ωB97X gives monoclinic Mg4ZnCdO6 (#5) a formation energy referenced to the C2/c phases of Mg2ZnO3 and Mg2CdO3 of 10.59 meV/atom.